| compound | symmetry | functional | result |
|---|---|---|---|
| CaB2C2 | I4/mcm, no. 140 | a calculation of effective masses (r²SCAN on HSE06's structure, without spin-orbit coupling) | hole effective mass in the lightest direction 0.45 m0; largest principal effective mass of holes 0.87 m0; separation ΔE between the top valence band and the next lower band at the hole band edge 1.01 eV; minimum energy separation to the next conduction band for states near the CBM 2.78 eV; smallest separation ΔE_min to the next band for near-edge hole states 0.71 eV; larger of mean me* and mean mh* at the r²SCAN level 0.62 m0 |
| SrZnO2 | I-42d, no. 122 | a calculation of effective masses (r²SCAN on HSE06's structure, without spin-orbit coupling) | hole effective mass in the lightest direction 1.09 m0; largest principal effective mass of holes 3.38 m0; separation ΔE between the top valence band and the next lower band at the hole band edge 0.71 eV; minimum energy separation to the next conduction band for states near the CBM 2.57 eV; smallest separation ΔE_min to the next band for near-edge hole states 0.64 eV |
| ZnSb2O6 | P-31m, no. 162 | a calculation of effective masses (r²SCAN on HSE06's structure, without spin-orbit coupling) | hole effective mass in the lightest direction 1.44 m0; largest principal effective mass of holes 11.62 m0; separation ΔE between the top valence band and the next lower band at the hole band edge 0.57 eV; minimum energy separation to the next conduction band for states near the CBM 4.09 eV; smallest separation ΔE_min to the next band for near-edge hole states 0.19 eV |
| Li2ZnO2 | P-4m2, no. 115 | a calculation of effective masses (r²SCAN on HSE06's structure, without spin-orbit coupling) | hole effective mass in the lightest direction 1.61 m0; largest principal effective mass of holes 1.77 m0; separation ΔE between the top valence band and the next lower band at the hole band edge 0.00 eV; minimum energy separation to the next conduction band for states near the CBM 2.45 eV; smallest separation ΔE_min to the next band for near-edge hole states 0.00 eV |
| ordered In0.5Al0.5O | I-42d, no. 122 | a calculation of effective masses (r²SCAN on HSE06's structure, without spin-orbit coupling) | hole effective mass in the lightest direction 0.52 m0; largest principal effective mass of holes 2.72 m0; separation ΔE between the top valence band and the next lower band at the hole band edge 1.52 eV; minimum energy separation to the next conduction band for states near the CBM 1.11 eV; smallest r²SCAN direct gap between the top two valence bands near the band edge 1.15 eV |
| SrMg5As4 | P2/m | r²SCAN+rVV10 | hole effective mass in the lightest direction 0.44 m0; largest principal effective mass of holes 1.14 m0; hole DOS mass 1.66 m0; separation ΔE between the top valence band and the next lower band at the hole band edge 0.17 eV; smallest separation ΔE_min to the next band for near-edge hole states 0.00 eV; depth of the highest opposite-spin valence state below the valence band maximum 0.00 eV |
| AuAlS2 | R-3m, no. 166 | r2SCAN | hole effective mass in the lightest direction 0.67 m0; largest principal effective mass of holes 0.67 m0; separation ΔE between the top valence band and the next lower band at the hole band edge 1.12 eV; minimum energy separation to the next conduction band for states near the CBM 1.84 eV; smallest r²SCAN direct gap between the top two valence bands near the band edge 0.01 eV |
| ZnWO2Cl4 | I-4m2, no. 119 | r²SCAN+D4 | hole effective mass in the lightest direction 2.38 m0; largest principal effective mass of holes 8.71 m0; separation ΔE between the top valence band and the next lower band at the hole band edge 0.00 eV; electron effective mass averaged in the layer plane 0.19 m0 |
| Mg3TeO6 | R3, no. 146 | a calculation of effective masses (r²SCAN on HSE06's structure, without spin-orbit coupling) | hole effective mass in the lightest direction 6.88 m0; largest principal effective mass of holes 7.62 m0; separation ΔE between the top valence band and the next lower band at the hole band edge 0.15 eV; smallest r²SCAN direct gap between the first and second conduction bands near the band edge 4.40 eV; smallest separation ΔE_min to the next band for near-edge hole states 0.00 eV |
| orthorhombic Ca2Si | - | a calculation of effective masses (r²SCAN on HSE06's structure, without spin-orbit coupling) | hole effective mass in the lightest direction 0.24 m0; largest principal effective mass of holes 2.08 m0; separation ΔE between the top valence band and the next lower band at the hole band edge 0.37 eV; minimum energy separation to the next conduction band for states near the CBM 0.62 eV; smallest separation ΔE_min to the next band for near-edge hole states 0.27 eV; splitting between the spin-up and spin-down conduction band minima 0.00 eV |
| BaSrBiTaO6 | P21, no. 4 | a calculation of effective masses (r²SCAN on HSE06's structure, without spin-orbit coupling) | hole effective mass in the lightest direction 6.40 m0; largest principal effective mass of holes 21.72 m0; separation ΔE between the top valence band and the next lower band at the hole band edge 0.25 eV; minimum energy separation to the next conduction band for states near the CBM 0.11 eV; smallest separation ΔE_min to the next band for near-edge hole states 0.00 eV; splitting between the spin-up and spin-down conduction band minima 0.00 eV |
| Th3N4 | R-3m, no. 166 | a calculation of effective masses (r²SCAN on HSE06's structure, without spin-orbit coupling) | hole effective mass in the lightest direction 0.72 m0; largest principal effective mass of holes 28.73 m0; separation ΔE between the top valence band and the next lower band at the hole band edge 0.78 eV; minimum energy separation to the next conduction band for states near the CBM 1.01 eV; smallest separation ΔE_min to the next band for near-edge hole states 0.53 eV |